{"compound": "amorphous InZnO_x (In/Zn = 1/1)", "system": "In atom (bonded to 5 O at 2.00 to 2.42 Å), defect-free, quenched sample 3", "method": "DFT (r2SCAN)", "remark": "such values missed their lab check, which had only other elements; a learned potential made the glass", "nuclear quadrupole interaction constant C_Q(¹¹⁵In) [MHz]": -297, "η (EFG)": 0.48}